Computed values

With transition-state theory with Eckart tunneling on r2SCAN-D4//ωB97X-D3(BJ), we obtain for the gas-phase protolysis Rh(acac)(cod) + HCl → Rh(cod)Cl + Hacac (Hacac: acetylacetone (enol), acac: acetylacetonate, cod: 1,5-cyclooctadiene) (remark: the same calculation in ωB97M-V missed its lab check on rates) a log10 of the rate constant in cm³ molecule⁻¹ s⁻¹ (100 °C, high-pressure limit) of -15.6, a log10 of the rate constant in cm³ molecule⁻¹ s⁻¹ (200 °C, high-pressure limit) of -15.1, a log10 of the rate constant in cm³ molecule⁻¹ s⁻¹ (300 °C, high-pressure limit) of -14.8 and a log10 of the rate constant in cm³ molecule⁻¹ s⁻¹ (400 °C, high-pressure limit) of -14.5.

Calculations on an O atom (bonded to 3 Al at 1.82 to 1.89 Å; 1.9 Å into the amorphous Al2O3 from the interface) in a stack of a-Al₂O₃-coated ZnO(112̄0) with HSE06 (remark: one small model of the interface) yield an intrinsic-atomic-orbital (IAO) charge of O (ground state) of -0.91 e.

Calculations on a freestanding ZrO₂ membrane with (100) faces and 4 cation layers, derived from the polar oIII polymorph (Pca2_1) (polar axis ∥ c, double-sided H₂O adsorption at 2 per 26 Å² per face) with LDA on r2SCAN+rVV10 geometries (remark: not checked against measurements) yield an energy relative to the bulk monoclinic (P21/c) phase and free H2O at 0 K of -150.0 meV per cation and an energy of the crystal that it was cut from relative to the bulk monoclinic (P21/c) phase of 40.1 meV per cation.

Calculations on *Mo(C₂H₅)F₂ → *Mo(C₂H₅)F + *F over Mo(110) with harmonic transition-state theory on RPBE//rev-vdW-DF2 (remark: the saddle has no imaginary mode on a rigid slab) yield a log10 of the forward rate constant in s⁻¹ (200 °C) of 7.6, a log10 of the forward rate constant in s⁻¹ (300 °C) of 8.5, a log10 of the forward rate constant in s⁻¹ (400 °C) of 9.2 and a log10 of the backward rate constant in s⁻¹ (300 °C, per site at unit coverages) of 6.2.

Calculations on a stack of 5 WSe₂ monolayers arranged AbA, BcB, CaC, AbA, BcB from bottom to top (stacking sequence read from the bottom up, capital letters denote anions) with LDA (remark: not checked against measurements; the LDA lacks long-range dispersion) yield an interlayer binding energy (per interface) of 12.45 meV/Å².

With optB88-vdW//rev-vdW-DF2, we obtain for the reaction Ta(NH2)Cp(CO)* → Ta(NH2)(Cp)* + CO* on N-terminated ε-TaN(10-11) (remark: the same calculation in rev-vdW-DF2 missed its lab check) an activation barrier from the adsorbed reactant of 1.61 eV.

With r2SCAN+rVV10//rev-vdW-DF2, we obtain for the elementary step CH₃CHCH* → CH₃CCH* + H* at the N/Ti-terminated (100) surface of TiN (remark: not checked against measurements) a reaction energy (each species adsorbed separately) of 1.36 eV.

With PBE0-D3(BJ)//ωB97X-D3(BJ), we obtain for the reaction Ge(GeH₃)Cl₃(g) → Ge(GeH₃)Cl₂(g) + Cl(g) (remark: not checked against measurements) a bond dissociation energy at 0 K of 3.80 eV.

With r2SCAN + a Boltzmann size-effect model, we obtain for Li [Im3̄m, no. 229] (grain-boundary-free, perfectly rough surfaces (p = 0), orientationally averaged) a thin-film resistivity at 295 K (5 nm thick) of 20.5 μΩ cm, a thin-film resistivity at 295 K (10 nm thick) of 15.5 μΩ cm, a thin-film resistivity at 295 K (20 nm thick) of 12.7 μΩ cm and a thin-film resistivity at 295 K (50 nm thick) of 11.0 μΩ cm.

Calculations on the reaction Ta(NMe2)5 → Ta(NMe2)4* + NMe2* (Ta(NMe2)5 = pentakis(dimethylamido)tantalum) at a full inhibitor layer of butanethiol (bound by BuSH → C4H9S* + ½ H2; 5.7 per nm²), less one molecule per cell, on clean ruthenium (0001) surface (supercell area of 1.57 nm²) with rev-vdW-DF2//r2SCAN+rVV10 (remark: not checked against measurements; from a constrained structure, not a true saddle) yield a transition-state energy (relative to the separated reactants) of 6.10 eV, an activation barrier (from the adsorbed state) of 6.71 eV and a shift of the transition-state energy by the inhibitor (inhibited less uninhibited surface, each at its best site) of 7.69 eV.

With r2SCAN on HSE06 geometries, we obtain for the Y interstitial in Si-I (charge 0, spin 3/2, about Td symmetry, nucleus: Y with 10 Si at 2.56 to 2.84 Å, part of the defect and with the most spin) (remark: hardly checked against measurements for such a metal; the ground state is unsure; probably depends on the cell's size; the orbital term is left out, and may be large; the isotropic part lacks core polarization) an isotropic ⁸⁹Y hyperfine coupling a of -0.78 MHz and an axial ⁸⁹Y hyperfine coupling b (A∥ = a + 2b) of 0.00 MHz.

Calculations on the Zn interstitial in anatase TiO₂ [I4₁/amd, no. 141] with r2SCAN with HSE06 band edges (remark: a lower state may be missing; a further charge may be stable) yield a highest stable charge of 2 e and a lowest stable charge of 0.00 e.

Calculations on an O atom (bonded to 2 In and 2 Ga at 1.91 to 2.24 Å) in non-crystalline InGaZnO₄ (pristine, quenched model 2) with r2SCAN with semicore states (remark: such values missed their lab check; a learned potential made the glass) yield a quadrupole coupling C_Q of ¹⁷O of 2.03 MHz.

With r2SCAN ΔSCF on r2SCAN+rVV10 geometries, we obtain for an O atom (bonded to N) of intact adsorbed NO on Ir(111)-(2×2) with 0.25 ML of O in fcc sites (0.98 nm⁻² coverage) (remark: not checked against measurements) a core-level O 1s binding-energy shift (relative to O bonded to 2 H in gaseous H2O, after adding the adsorbate-free surface's work function) of -1.42 eV, an initial-state part of the O 1s shift (relative to O bonded to 2 H in gaseous H2O, after adding the adsorbate-free surface's work function) of 4.62 eV and a final-state (screening) part of the O 1s shift (relative to O bonded to 2 H in gaseous H2O, after adding the adsorbate-free surface's work function) of -6.04 eV.

Calculations on a lone F ad-atom on Pd(111) with RPBE (remark: the same calculation in r2SCAN+rVV10 missed its lab check on barriers; the slab's magnetism may be an artefact) yield a hopping diffusion barrier in the easiest direction of 0.130 eV.

With r2SCAN, we obtain for SrNi2Ge [P63/mmc] (remark: not checked against measurements) a share of the projected density of states at the Fermi level (Ge s orbitals) of 1 % and a share of the projected density of states at the Fermi level (Ge p orbitals) of 22 %.

With r2SCAN, we obtain for gallium-doped 4H-SiC (P6_3mc) with [Ga_Si] = 7.6×10²⁰ cm⁻³ (1.56% of that sublattice) (periodic array of neutral dopants, site beside 4 C (hexagonal), at the undoped r2SCAN lattice, site symmetry 3m) (remark: not checked against measurements; another form is close in energy, and other methods may prefer it) a change from spin-orbit coupling in the Fermi level's depth in the band (undoped host with as many holes in rigid bands) of 0.004 eV.

With RPBE on r2SCAN+rVV10 geometries, we obtain for a ferroelectric Pca2_1 Hf₀.₅Zr₀.₅O₂(111) film sandwiched between Ru(0001) electrodes under short-circuit conditions (6 cation planes thick, ordered alloy, hcp Ru strained to fit the film, abrupt single-domain model, polarization counted from cubic fluorite, polarized from bottom to top, with one O vacancy just under cation plane 3 from the bottom (by its place in the cubic fluorite), on a site that is fourfold in the bulk, one per 45 Å², neutral cell) (remark: not checked against measurements) a vacancy formation energy (relative to O2 at 0 K, uncorrected) of 5.51 eV.

With B2GP-PLYP-D3(BJ)//ωB97X-D3(BJ), we obtain for the gas-phase ion-pair formation e⁻ + AlHEt2 → AlHEt⁺ + C2H5⁻ + e⁻ (remark: not checked against measurements) a thermochemical threshold energy at 0 K of 9.98 eV.

With r2SCAN+rVV10, we obtain for Ni adatom on a free-standing 1H-WS₂ monolayer with a V_S2 column vacancy (top and bottom S of the same column missing) (adsorbed state, relaxed) a Bader charge of Ni of -0.02 e, a Hirshfeld moment of Ni of 0.00 μB, a net spin moment of 0 μB and a shortest Ni-W distance of 2.47 Å.

Calculations on a short-circuited TiN(111)/Al₀.₆₇Sc₀.₃₃N(0001)/TiN(111) capacitor with a wurtzite film and Ti-terminated electrodes (8 cation planes thick, ordered alloy with zigzag chains of the rarer cation, rock-salt TiN strained to fit the film, abrupt single-domain model, with 1/3 N removed for each outermost cation at its top interface, polarized away from the top interface) with r2SCAN+rVV10 (remark: not checked against measurements; the electrode is strained by up to 5.6%) yield an out-of-plane electric field in the film (negative if it opposes the polarization) of 7.9 MV/cm.

Calculations on the antiphase boundary on (110) in AlSb [F4̄3m, no. 216] (compressed by 3% perpendicular to the plane, with the work term for that constant stress included) with r2SCAN yield an expansion normal to the fault of 0.048 Å.

Calculations on NO adsorbed on the Rh(211) surface with detailed balance with unit sticking on rev-vdW-DF2 (remark: this method missed its lab check on binding energies) yield a log10 of the desorption rate constant in s⁻¹ (200 °C) of -13.8, a log10 of the desorption rate constant in s⁻¹ (300 °C) of -8.6 and a log10 of the desorption rate constant in s⁻¹ (400 °C) of -4.9.

With PBEsol on HSE06 geometries, we obtain for the O self-interstitial neighboring the O self-interstitial in α-quartz SiO₂ (charge +1, spin 1/2, about C2 symmetry, nucleus: Si with 4 O at 1.59 to 1.64 Å, 2.83 Å from the atom with the most spin, mean of 2 alike) (remark: the isotropic part lacks core polarization) an isotropic ²⁹Si hyperfine coupling a of -0.23 MHz and an axial ²⁹Si hyperfine coupling b (A∥ = a + 2b) of -0.58 MHz.

With RPBE//rev-vdW-DF2, we obtain for *CH₃NHCH → *CH₃NHC + *H over Ni(111) an activation barrier from the adsorbed reactant of 0.05 eV.

Calculations on the gas-phase reaction TeEt2 + H2O → TeEt(OH) + C2H6 with ωB97M-V//PBE0-D3(BJ) (remark: not checked against measurements) yield a reaction enthalpy at 298 K of 20.1 kJ/mol, a Gibbs energy of reaction at 298 K and 1 bar of 17 kJ/mol, a Gibbs energy of reaction at 500 K and 1 bar of 14 kJ/mol and a Gibbs energy of reaction at 700 K and 1 bar of 12 kJ/mol.

Calculations on a Ga vacancy in β-Ga₂O₃ (charge -1, spin 1, on the Ga site with 4 O at a mean 1.84 Å, about C2h symmetry, nucleus: Ga with 6 O at 1.92 to 2.09 Å, 1.97 Å from the atom with the most spin, mean of 4 alike) with r2SCAN on HSE06 geometries yield a quadrupole coupling eQVzz/h of ⁶⁹Ga of 11.5 MHz and a net spin on the atom (in its Voronoi cell) of -0.007 electrons.

Calculations on the V_O+H complex in a-GaZnO with Ga:Zn = 1:1 (EF − E_CBM = 0, vs. ½O₂ and ½H₂) with HISS (remark: a learned potential made the glass; not checked against measurements; some of its traps are shallow in r2SCAN, and may ionise in a larger cell) yield a standard deviation over sites of the formation energy (charge -1) of 0.47 eV.

With rev-vdW-DF2 on r2SCAN+rVV10 geometries, we obtain for one Bi atom on free-standing monolayer 1H-MoS2 with one Mo vacancy (remark: the same calculation in r2SCAN+rVV10 missed its lab check) a binding energy (at its deepest site, against the free atom, positive if bound) of 3.70 eV, an energy relative to the free atom (at the transition state for passing through) of -1.96 eV, an energy relative to an adatom on the pristine sheet (at its deepest site) of -3.30 eV and an energy relative to an adatom on the pristine sheet (at the transition state for passing through) of -1.56 eV.

With harmonic transition-state theory on rev-vdW-DF2, we obtain for Al(CH₃)₃* → Al(CH₃)₂* + CH₃* on CH₃-precovered, Al-terminated θ-CuAl₂(001) (4.1 CH₃/nm²) (A = 1.46 nm²) (remark: this method missed its lab check on clean surfaces' barriers; the surface itself rearranges; the saddle has no imaginary mode on a rigid slab; may be too fast, as any rise to the separated fragments isn't counted) a log10 of the forward rate constant in s⁻¹ (200 °C) of 8.0, a log10 of the forward rate constant in s⁻¹ (300 °C) of 8.6 and a log10 of the forward rate constant in s⁻¹ (400 °C) of 9.0.

Calculations on electron-impact production of F⁺ from gaseous CuF with neutral Cu and 2 free electrons in the final state with ωB97M-V//ωB97X-D3(BJ) (remark: not checked against measurements) yield a thermochemical threshold energy at 0 K of 21.64 eV.

With detailed balance with unit sticking on rev-vdW-DF2, we obtain for SiCl₃N(CH₃)₂(ads) on hex. MoSi₂(101̄1) (Si-term.) (remark: this method missed its lab check on binding energies) a log10 of the desorption rate constant in s⁻¹ (200 °C) of 11.0, a log10 of the desorption rate constant in s⁻¹ (300 °C) of 12.1 and a log10 of the desorption rate constant in s⁻¹ (400 °C) of 12.8.